Co7Pt [Fmm2, #42], same cell size and shape as Ru7Pt / PBEsol / DOS within ~0.2 eV of EF: 1.088 states/eV per atom / spin polarization ratio near the Fermi energy: -69.70 % / largest atomic spin magnetic moment: 1.855 Bohr magnetons
Nb2Co4AlGa [I-4m2, #119] / PBEsol+DMFT / largest local d moment surviving at long times in the paramagnet: 0.163 Bohr magnetons / largest instantaneous d-shell magnetic moment: 1.728 Bohr magnetons / mass enhancement m*/m: 1.343
SrBi2O4 [C2/m, #12] / HSE06+D3 / calculated band gap Eg: 3.96 eV
Xe [P63/mmc, #194], P = 4 GPa / SG4 / conduction-band effective mass: 0.30 m_e